rigid-ion Morse (force field) gives ilmenite ZnSnO₃ (under uniaxial strain of +3.6% in the [0001] direction, other dimensions fixed) a lowest optical phonon at the zone centre (negative if imaginary) of 107.0 cm⁻¹.
r²SCAN gives AgInSe2 in R-3m (-0.75% uniaxial strain along [1-100]) a lowest optical phonon at the zone centre (negative if imaginary) of 31.45 cm⁻¹.
GGA-PBEsol predicts that Al₃GaO₄ in No. 1 (ε_[001] = +1.2%, uniaxial) has a lowest optical phonon at the zone centre (negative if imaginary) of 142.7 cm⁻¹, a mean electronic relative permittivity of 4.297 and a long-wavelength refractive index (mean over directions) of 2.073.
HSE06 gives 8H-ZnS (biaxial ε∥ = -2.4%, (101̄0) plane) a lowest optical phonon at the zone centre (negative if imaginary) of 32.35 cm⁻¹.
HSE06 predicts that rhombohedral KNbO3 in R3m has a lowest optical phonon at the zone centre (negative if imaginary) of 183.9 cm⁻¹.
GGA-PBEsol predicts that HgS in Pmmn has a lowest optical phonon at the zone centre (negative if imaginary) of 18.03 cm⁻¹.
r²SCAN predicts that CaO2 in C2/c has a lowest optical phonon at the zone centre (negative if imaginary) of 171.9 cm⁻¹, a mean lattice thermal conductivity at 300 K of 14.17 W/(m K) and a mean lattice thermal conductivity at 300 K with a single isotope of each element of 14.40 W/(m K).
SevenNet-l3i5 (machine-learned potential) predicts that In₃Ga₂P₂Sb₃ in No. 160 (ε_[0001] = -0.5%, uniaxial) has a lowest optical phonon at the zone centre (negative if imaginary) of 25.93 cm⁻¹.
GGA-PBEsol predicts that Cs₂Cu₂SSe in No. 38 has a lowest optical phonon at the zone centre (negative if imaginary) of 26.30 cm⁻¹, a mean electronic relative permittivity of 4.485 and a long-wavelength refractive index (mean over directions) of 2.118.
r²SCAN predicts that Ca₃PbF₈ in No. 221 (biaxial ε∥ = +0.8%, (001) plane) has a lowest optical phonon at the zone centre (negative if imaginary) of 103.3 cm⁻¹, a mean electronic relative permittivity of 2.445, a long-wavelength refractive index (mean over directions) of 1.564 and a birefringence (extraordinary less ordinary index) of -0.005.
GGA-PBEsol gives Ba₂OTe in No. 129 (under +4.5% shear between [001] and [100]) a lowest optical phonon at the zone centre (negative if imaginary) of 34.78 cm⁻¹, a mean electronic relative permittivity of 5.539 and a long-wavelength refractive index (mean over directions) of 2.354.
GGA-PBEsol predicts that InAlS₂ in No. 2 has a lowest optical phonon at the zone centre (negative if imaginary) of 19.82 cm⁻¹.
r²SCAN predicts that stannite Cu₂CdSnS₄ has a lowest optical phonon at the zone centre (negative if imaginary) of 60.80 cm⁻¹.
GGA-PBEsol gives Ru₅Ir in No. 189 a lowest optical phonon at the zone centre (negative if imaginary) of 165.0 cm⁻¹, a resistivity from phonons at 300 K (in the basal plane) of 8.680 μΩ cm, a resistivity from phonons at 300 K (along c) of 6.502 μΩ cm, an electron-phonon coupling constant λ of 0.431 and an electrons' mean free path at 300 K of 8.014 nm.
GGA-PBEsol gives CsCl-type RuSi (under +2.25% shear between [110] and [001]) a lowest optical phonon at the zone centre (negative if imaginary) of 212.7 cm⁻¹.
r2SCAN+D3(BJ) gives BCl in No. 137 a lowest optical phonon at the zone centre (negative if imaginary) of 34.85 cm⁻¹.
r²SCAN predicts that InVO₄ in No. 88 has a lowest optical phonon at the zone centre (negative if imaginary) of 131.2 cm⁻¹, a mean electronic relative permittivity of 5.313, a long-wavelength refractive index (mean over directions) of 2.305 and a birefringence (extraordinary less ordinary index) of -0.144.
MACE-MPA-0 (machine-learned potential) gives TaMoAu₂ in No. 47 a lowest optical phonon at the zone centre (negative if imaginary) of 72.72 cm⁻¹.
r²SCAN gives Sr3SiO in Imma a lowest optical phonon at the zone centre (negative if imaginary) of 11.42 cm⁻¹.
r²SCAN gives Pd₅Sn in No. 12 (biaxial ε∥ = +3%, (010) plane) a lowest optical phonon at the zone centre (negative if imaginary) of 99.54 cm⁻¹.
GGA-PBEsol predicts that LaPdBi₂ in No. 129 has a lowest optical phonon at the zone centre (negative if imaginary) of 18.98 cm⁻¹.
r²SCAN predicts that PbCdSSe in No. 12 has a lowest optical phonon at the zone centre (negative if imaginary) of 44.86 cm⁻¹.
PET-MAD-S 1.6 (machine-learned potential) gives Sn2GeSiAs4 in I-42m a lowest optical phonon at the zone centre (negative if imaginary) of 31.39 cm⁻¹.
r²SCAN gives Ca₃Zn₂Ga in No. 123 a lowest optical phonon at the zone centre (negative if imaginary) of 84.84 cm⁻¹.